First-principles data

Hf2TiS5Se, sheet by DFT (PBEsol) => electron effective mass 0.52 m0
Mg2CdZn2O5 (R3m), +3% uniaxial strain along [0001] by DFT (PBEsol) => electron effective mass 0.19 m0